Calculated properties

interstitial F at the coincidence interface of C54 TiSi2(001) with Ru(0001), one solute per 0.79 nm² of interface, 1:3 commensurate surface cells, twist angle 29.9°, in-plane strains of 2% and 1.4% in Ru, axes chosen so that a < b < c by r²SCAN (remark: this method missed its lab check; an idealized interface, with no sites tried inside the Ru; the conductor would break within itself first) → effect of solute on work of separation, per solute atom, Rice-Wang (positive = cohesion-enhancing, negative = embrittling), Ru-side fracture surface carrying the solute -2.60 eV, Δ(2γ_int), solute on the Ru fracture surface -0.53 J/m²
C$_6$H$_6$ on the (0001) surface of ruthenium by detailed balance with unit sticking on RPBE//rev-vdW-DF2 (remark: the same calculation in rev-vdW-DF2 missed its lab check on binding energies) → log10 of the desorption rate constant in s⁻¹ at 200 °C 9.6, log10 of the desorption rate constant in s⁻¹ at 300 °C 10.8, log10 of the desorption rate constant in s⁻¹ at 400 °C 11.6
amorphous In-Zn-O with In:Zn = 2:1, O atom (bonded to 3 In and 1 Zn; 2.98 Å from the defect) at an O vacancy (charge +2; the missing O was bonded to 3 In and 1 Zn; nearest metals Zn at 1.9 Å, In at 2.3 Å, In at 2.6 Å, In at 2.7 Å and In at 3.2 Å) by LAK on r²SCAN geometries (remark: such values missed their lab check; a learned potential made the glass) → ¹⁷O QCC (C_Q) 2.38 MHz
monoclinic HfZrO$_4$ (Pc, no. 7), Al-on-Hf substitution, polar orthorhombic phase, Hf and Zr in alternate (001) planes, charge -1, atom: Hf with 7 O at 2.01 to 2.29 Å, 3.7 Å from the defect by HSE06 ΔSCF on r²SCAN geometries (remark: such values missed their lab check, which had only other elements; the frozen core may make Hf's shifts 10 to 20% too large) → binding-energy shift of the Hf 4f photoemission peak from its position in the defect-free material -0.40 eV
cubic Ir (Fm$\bar{3}$m, no. 225), unsupported 0.27-nm-thick nanosheet with (110) faces, made, 2-layer slab by r²SCAN (remark: this method missed its lab check on elements' work functions) → workfunction ϕ 5.28 eV
gaseous AsFCl2, name: dichlorofluoroarsine by r²SCAN-D4//ωB97X-D3(BJ) (remark: not checked against measurements) → adiabatic IP 10.67 eV, electron affinity (adiabatic) 1.70 eV, E(neutral) − E(anion) at the anion's equilibrium geometry 3.58 eV
cyclo[CH(SiH3)CHCHCHCH] adsorbed on Si-terminated TaSi2(10-12) by rev-vdW-DF2 (remark: an adsorbed state has a lower form, perhaps behind a barrier; some starts fell apart, so it may be short-lived) → d$_{min}$(C–Si), adsorbate C to surface Si 1.93 Å, d$_{min}$(C–Ta), adsorbate C to surface Ta 2.54 Å, length of the Si–H bond in the adsorbed state 1.49 Å, length of the Si–C bond in the adsorbed state 1.89 Å, largest C-C bond length inside the adsorbate 1.56 Å
Ru(0001) under a methylated silica monolayer that faces it with 2 metal-bound oxygens and 2 hydroxyl groups per Si8O12 cell, model of a low-dielectric-constant material by r²SCAN (remark: not checked against measurements; an idealized interface) → energy gained as the hydroxylated monolayer bonds to the metal and releases H2 (positive if favorable) 0.281 J/m²
hydroxylated w-ZnO(0001) with a bridging OH coverage of 5.6 nm⁻², C atom (bonded to 3 H and O) of intact adsorbed MeOH, areal coverage of 0.92 per square nanometer by r²SCAN on r²SCAN+rVV10 geometries (remark: the slab has an unscreened polarization field; a bond of the surface opens) → ground-state partial charge on C from Bader analysis 0.51 e, Bader charge on C in the core-hole state, including the charge of the hole -0.59 e, adsorbate's uptake of Bader electrons in response to core ionisation (overstates the charge transfer) 0.15
gaseous SiMe3(OAc), name: (acetato)trimethylsilane by binary-encounter-Bethe (BEB) theory on Hartree-Fock orbitals with an ωB97M-V threshold (remark: not checked against measurements) → total ionization cross section at an incident electron energy of 12 eV 0.463 Å², total ionization cross section at an incident electron energy of 15 eV 1.57 Å², total ionization cross section at an incident electron energy of 20 eV 5.47 Å², total ionization cross section at an incident electron energy of 30 eV 11.6 Å², total ionization cross section at an incident electron energy of 50 eV 17.1 Å², total ionization cross section at an incident electron energy of 70 eV 18.5 Å²
gaseous ZrEtCl, name: chloro(ethyl)zirconium by binary-encounter-Bethe (BEB) theory on Hartree-Fock orbitals with an ωB97M-V threshold (remark: not checked against measurements; Hartree-Fock's electronic state may differ from DFT's; a ground state's spin is unsure) → total electron-impact ionization cross section at the peak 14.2 Å², electron energy at which the ionization cross section peaks 66 eV
amorphous WO3 with 4.1 OH per nm² (a model of tungsten's native oxide), reaction O-H* + HfCp2Cl2 → O-Hf(C5H5)Cl2* + CpH (HfCp2Cl2 = dichlorobis(cyclopentadienyl)hafnium), 1.46 nm² cell by optB88-vdW//r²SCAN+rVV10 (remark: not checked against measurements; one patch of a glass that a learned potential made) → reaction energy from the separated reactants to the adsorbed products -0.99 eV, reaction energy between isolated reactants and isolated products -0.47 eV, energy required to desorb the gaseous product 0.52 eV